First-principles data

| formula | symmetry | functional | bare Drude plasma energy [eV] | smallest principal value of unscreened ħω_p [eV] | lowest volume plasmon energy Ep [eV] | quasi-static Q_LSPR (−ε1/ε2) at 633 nm | solar absorptance of an opaque sample [%] | visible light transmission (VLT) through a 10 nm film [%] |
|---|---|---|---|---|---|---|---|---|
| Sr2LaMg2In2 | #166 | r2SCAN | 2.38 | 2.30 | 10.24 | 0.07 | 44 | 33 |